Computed values

DFT-PBEsol gives the Y₂Al(010) surface (Pnma, No. 62) (7.6 Å film) a surface energy of 1.2 J/m².

DFT-PBEsol gives BaCuP₂O₇ (P1̄, No. 2) (remark: doubtful) a calculated widest gap near the Fermi level of 3.054 eV.